According to r2SCAN meta-GGA, the point defect In_Pd in PdTi in P4/mmm (1 out of 16) has a cell length a of 2.818 Å, a unit-cell edge length c of 3.904 Å, a doped-site bond distance d_avg, averaged over the 12 nearest neighbours of 2.853 Å and a relative change in volume per atom of 1.292 %.

According to EAM (force field), the (100) face of AgPd2Ti2 in P4/mbm (7.4-Å-thick slab) has a surface energy of 1.23 J/m².

According to DFT (PBEsol), the (101) surface of Pt4NiAg in P4/mmm (10.7 Å film) has a magnetization M of 0.26 μB/atom.

At the HSE06 hybrid DFT level, B substituting for Pt (site 1 of 3) in PtS in P42/m (1 in 16) shows a theoretical widest gap in the density of states around EF of 0.510 eV, a theoretical E_LUMO − E_HOMO of 0.398 eV, a net spin magnetization integrated over the cell of 1 μB and a largest local spin magnetic moment μ_spin of 0.411 μB. Experiment gives undoped PtS (P42/mmc) an optical gap of 0.8 eV (300 K, direct).

At the HSE06 hybrid DFT level, the point defect V_O⁰ (site 1 of 3) in RhPO5 in C2/c (28-atom host supercell) shows a density of states within about 0.4 eV of the Fermi energy of 0.095 states/eV per atom, an electron spin polarization in an energy window around EF of -97.82 %, a net spin magnetization integrated over the cell of 4 μB and a largest local spin magnetic moment μ_spin of 0.665 μB.

According to HSE06 hybrid DFT, the (010) face of Ga2Pd3Mg3 in Cmcm (9.9-Å-thick slab) has a density of states within about 0.2 eV of the Fermi energy of 0.289 states/eV per atom.

According to DFT (PBEsol), La substituting for Ba in Ba2Cu6P3 in P-62m (1 in 6) has a density of states within about 0.4 eV of the Fermi energy of 0.270 states/eV per atom.

According to DFT (PBEsol), the (010) face of FeMnB2 in Amm2 (4.3-Å-thick slab) has a magnetization M of 0.91 μB/atom.

According to OFR2, In2ZnPdPt2Hf3 in Amm2 has a density of states within about 0.2 eV of the Fermi energy of 0.294 states/eV per atom.

According to PBEsol+DMFT, NiNaSO4F in C2/c (remark: not the ground state) has a largest persistent d-electron local moment in the paramagnet of 1.900 μB and a max. d-shell μ_inst of 1.927 μB.

At the DFT (PBEsol) level, the point defect Al_Ge in Ni3PtGeSi3 in R3 (1 out of 4) shows a ΔE_sub of -1.41 eV.

According to r2SCAN meta-GGA, ZrRu6P4 in P-6m2 has a density of states within about 0.4 eV of the Fermi energy of 0.355 states/eV per atom.